Computed values

- amorphous indium gallium zinc oxide with an atomic ratio of In:Ga:Zn = 1:3:2, O atom (bonded to 1 In, 2 Ga and 1 Zn; 3.24 Å from the defect) at an O vacancy (charge 0; the missing O was bonded to 2 In and 1 Ga; nearest metals In at 1.6 Å, Ga at 1.9 Å, In at 2.0 Å, Ga at 3.2 Å and Ga at 3.2 Å): r2SCAN (remark: such values missed their lab check; a learned potential made the glass) C_Q(¹⁷O) -1.58 MHz, EFG tensor asymmetry 0.77
- amorphous InGaZnO4 of low density (4.75 g/cm³), O atom (bonded to 2 In and 1 Ga; 2.75 Å from the defect) at interstitial H (charge -1; as H on metal; nearest metals In at 1.8 Å, Ga at 2.7 Å, Zn at 2.8 Å, Ga at 3.1 Å and In at 3.3 Å): HSE06 on r2SCAN geometries (remark: such values missed their lab check; a learned potential made the glass; usually not the lowest form at this charge) C_Q(¹⁷O) 5.03 MHz
- amorphous In2O3 (a-In2O3), O atom (neighbours In at 2.04 Å (which has 6 O), In at 2.05 Å (5 O), In at 2.09 Å (5 O); 2.89 Å from the defect) at an O vacancy holding one H (charge +1; as H on metal; the missing O was bonded to 4 In; nearest metals In at 1.8 Å, In at 2.6 Å, In at 2.6 Å, In at 3.6 Å and In at 3.6 Å): HSE06 on r2SCAN geometries (remark: such values missed their lab check; a learned potential made the glass; includes a lasting rearrangement of the glass) C_Q(¹⁷O) 4.95 MHz, EFG tensor asymmetry 0.28
- amorphous indium gallium zinc oxide with an atomic ratio of In:Ga:Zn = 1:3:6, O atom (bonded to 1 In, 1 Ga and 1 Zn at 1.83 to 2.18 Å), defect-free, melt-quenched sample 3: r2SCAN (remark: such values missed their lab check; a learned potential made the glass) C_Q(¹⁷O) 5.23 MHz, EFG tensor asymmetry 0.47
- amorphous indium gallium zinc oxide with an atomic ratio of In:Ga:Zn = 5:1:6, O atom (bonded to 2 In and 1 Zn; to 2 In and 2 Zn without the defect; 2.21 Å from the defect) at an O vacancy holding one H (charge +1; as H on metal; the missing O was bonded to 2 In and 2 Zn; nearest metals Zn at 2.2 Å, In at 2.2 Å, Zn at 2.6 Å, Zn at 2.6 Å and In at 2.7 Å): LAK on r2SCAN geometries (remark: such values missed their lab check; a learned potential made the glass) C_Q(¹⁷O) 4.37 MHz
- amorphous In-Zn oxide (In:Zn = 1:3), O atom (bonded to 1 In and 3 Zn at 1.97 to 2.08 Å), defect-free, quenched sample 4: r2SCAN (remark: such values missed their lab check; a learned potential made the glass) C_Q(¹⁷O) -2.13 MHz, EFG tensor asymmetry 0.88
- amorphous In-Ga-Zn oxide (In:Ga:Zn = 1:1:2), O atom (bonded to 1 In, 1 Ga and 1 Zn; 3.50 Å from the defect) at an O vacancy (charge +2; the missing O was bonded to 2 In and 2 Zn; nearest metals Zn at 2.1 Å, In at 2.1 Å, In at 2.5 Å, Zn at 2.7 Å and Zn at 3.3 Å): LAK on r2SCAN geometries (remark: such values missed their lab check; a learned potential made the glass) C_Q(¹⁷O) 4.57 MHz
- amorphous indium gallium zinc oxide with an atomic ratio of In:Ga:Zn = 4:2:3, O atom (bonded to 1 Ga and 2 Zn; 3.10 Å from the defect) at an O vacancy holding one H (charge -1; as H on metal; the missing O was bonded to 2 In and 2 Zn; nearest metals Zn at 1.8 Å, Zn at 1.9 Å, In at 2.1 Å, In at 2.5 Å and Zn at 3.6 Å): LAK on r2SCAN geometries (remark: such values missed their lab check; a learned potential made the glass; it may ionize in a larger cell; metals trap two of the electrons, and in HSE06 such forms are almost never as stable as charge +1) C_Q(¹⁷O) 4.20 MHz
- amorphous indium gallium zinc oxide with an atomic ratio of In:Ga:Zn = 3:1:2, O atom (bonded to 2 In and 1 Ga; 3.20 Å from the defect) at an O vacancy (charge +2; the missing O was bonded to 3 In and 1 Zn; nearest metals In at 2.4 Å, In at 2.5 Å, In at 2.6 Å, Zn at 2.8 Å and In at 3.5 Å): r2SCAN (remark: such values missed their lab check; a learned potential made the glass) C_Q(¹⁷O) 5.19 MHz, EFG tensor asymmetry 0.51
- amorphous In-Zn-O with In:Zn = 2:1, O atom (bonded to 3 In at 2.01 to 2.37 Å), defect-free, melt-quenched sample 1: r2SCAN with semicore states (remark: such values missed their lab check; a learned potential made the glass) C_Q(¹⁷O) 4.99 MHz
- amorphous indium gallium zinc oxide with an atomic ratio of In:Ga:Zn = 1:2:1, O atom (bonded to 2 In and 1 Ga; 3.58 Å from the defect) at an O vacancy (charge 0; the missing O was bonded to 1 In and 2 Ga; nearest metals In at 1.6 Å, Ga at 1.7 Å, Ga at 2.1 Å, Ga at 3.5 Å and Ga at 3.7 Å): LAK on r2SCAN geometries (remark: such values missed their lab check; a learned potential made the glass) C_Q(¹⁷O) 4.76 MHz